Cs2CaH4 [I4/mmm] by r²SCAN → E_form -0.45 eV atom⁻¹
MgCdZnTeSe2 [C2] by r²SCAN → E_form -0.91 eV atom⁻¹
Y₃Se₂SF₃ [R32] by SevenNet-l3i5 (machine-learned potential) → E_form -2.88 eV atom⁻¹
Mg₂TeSe [P4/nmm], periodic 4/4 multilayer by r²SCAN → E_form -1.19 eV atom⁻¹